AuPd6Zn (Fm-3m) was studied in r2SCAN meta-GGA, where its magnetic moment equals 0.00 μB per atom. Within r2SCAN meta-GGA, the Ba3In5Li2 (110) surface (P4/mbm) is found to have an adsorption energy of whole NH3 in r2SCAN of -0.78 eV.